DFT results

| formula | symmetry | theory | electron effective mass m* [m_e] |
|---|---|---|---|
| MoS6Se2W3 | P-6m2 | r²SCAN+rVV10 | 0.67 |
| C4H8AgBF4S2 | P-1 | r²SCAN+rVV10 | 3.20 |
| CuMg14CoO16 | Pmmm | r²SCAN+U | 2.20 |
| BaF6Rb | Pm-3 | DFT-r2SCAN | 43.00 |
| F6HgMgSr | P-31c | DFT-r2SCAN | 0.75 |
| Ba3O7Ru | P4/mbm | HSE06 + spin-orbit coupling | 2.00 |
| C5H9N3 | P21/c | r²SCAN+rVV10 | 2.90 |
| As2O8Rb2Th | P21/c | DFT-r2SCAN | 0.56 |
| InMo4Se8 | F-43m | DFT-r2SCAN | 11.00 |
| RbTlCdSe2 | C2/m | r²SCAN+rVV10 | 0.59 |
| Ag2Cl8CrTl | P2/m | r²SCAN+U+rVV10 | 0.56 |
| C4H2BrIN2 | Pnma | r²SCAN+rVV10 | 3.10 |
| beta-Cu3O8V2 | - | DFT-r2SCAN | 14.00 |
| CsO3V | Pbcm | DFT-r2SCAN | 7.20 |
| AlLi5S4 | Pmmn | DFT-r2SCAN | 0.46 |
| K3BiSe3 | P213 | r²SCAN+rVV10 | 2.30 |